Simulation summary

| Compound | Symmetry | Case | Theory | Calculated VBM–CBM gap [eV] |
|---|---|---|---|---|
| Au4InSb | F-43m | at 4 GPa | HSE06 hybrid DFT | 0.00 |
| RuNi | P4/mmm | -1.5% uniaxial strain along [100] | r2SCAN meta-GGA | 0.00 |